First-principles data

gas-phase dissociative electron attachment e⁻ + SnCl3(OiPr) → SnCl3⁻ + OiPr by r2SCAN-D4//ωB97X-D3(BJ) (remark: not checked against measurements) → thermochemical threshold energy at 0 K -1.06 eV
low-density amorphous InGaZnO₄ (5.53 g/cm³), Zn atom (bonded to 4 O; 2.29 Å from the defect) at interstitial H (charge +1; as a hydroxyl; nearest metals Zn at 2.3 Å, Ga at 2.5 Å, In at 2.6 Å, Zn at 2.8 Å and In at 2.9 Å) by r2SCAN (remark: not checked against measurements; a learned potential made the glass; without the cell's charged background, about 0.2 eV higher per unit of positive charge; with the core hole its sign may differ) → initial-state Zn 1s binding-energy shift (relative to its element's mean in the defect-free film) 0.29 eV, initial-state Zn 1s binding-energy shift (relative to the same atom without the defect) 0.22 eV
Si(100)-(2×1):Br with one Br per dimer Si atom, one impact of a neutral 25 eV Ar atom, incident along the normal, aimed at a point 0.1 Å from the highest Si atom, on a line that passes 0.77 Å from Br 2.1 Å above the top and 0.10 Å from Si at the top, slab at 0 K, depths below the host's highest atom, negative above it by r2SCAN molecular dynamics (remark: one trajectory, not a mean) → depth of the projectile (at 39.3 fs) -3.12 Å, depth of the projectile (at 50.3 fs) -3.17 Å, depth of the projectile (at 67 fs) -3.61 Å, depth of the projectile (at 81.9 fs) -4.21 Å, depth of the projectile (at 95.2 fs) -4.77 Å, depth of the projectile (at 108.8 fs) -5.35 Å
gas-phase reaction TiH3 → TiH2 + H by PBE0-D3(BJ) (remark: not checked against measurements) → bond dissociation enthalpy at 298 K 237.2 kJ/mol, reaction entropy at 298 K and 1 bar 109 J/(mol K)